Calculated properties

formula; space group; system; functional; volume [Å³/atom]
TiVSi4; F222, No. 22; at 3 GPa; MACE-MPA-0 (machine-learned potential); 13.0
AgCuSn2; P-3m1; -; PET-OMat-S (machine-learned potential); 21.8